First-principles data

monoclinic CsTlTi<sub>2</sub>O<sub>5</sub> [Cm] by HSEsol → formation energy per atom -2.60 eV/atom
tetragonal CaBeO<sub>2</sub> [I-42d] by DFT-r2SCAN → formation energy per atom -2.92 eV/atom
monoclinic Gd<sub>15</sub>YO<sub>20</sub>Se<sub>4</sub> [Pm] by DFT-r2SCAN → formation energy per atom -3.51 eV/atom
orthorhombic ordered Rb<sub>0.5</sub>Na<sub>0.5</sub>CdBi [Amm2] by DFT-r2SCAN → formation energy per atom -0.35 eV/atom